Simulation summary

* trigonal Sc2Te [P-3m1, No. 164]: MACE-MPA-0 (machine-learned potential) lowest q = 0 optical phonon frequency ν_opt (minus sign if imaginary) 113.3 cm⁻¹
* ZrCl4 [I-42m], at 8 GPa: SevenNet-l3i5+D3(BJ) (machine-learned potential) lowest q = 0 optical phonon frequency ν_opt (minus sign if imaginary) 90.03 cm⁻¹
* Ca3GeO5 [P-43m]: DFT (r2SCAN) lowest q = 0 optical phonon frequency ν_opt (minus sign if imaginary) 152.4 cm⁻¹
* ScHfRuFe [F-43m]: DFT (PBEsol) lowest q = 0 optical phonon frequency ν_opt (minus sign if imaginary) 167.0 cm⁻¹